DFT results

| compound | space group | system | method | net spin on all the Nb atoms [electrons] | net spin on all the Si atoms [electrons] |
|---|---|---|---|---|---|
| diamond cubic elemental silicon | Fd-3m | Nb_Si defect, charge 0, spin 1/2, about D2d symmetry | r²SCAN on HSE06 geometries | 0.76 | 0.24 |